monoclinic nickel vanadium oxide (Ni₂V₂O₇) in C2/m; r2SCAN+U; bulk modulus B 134 GPa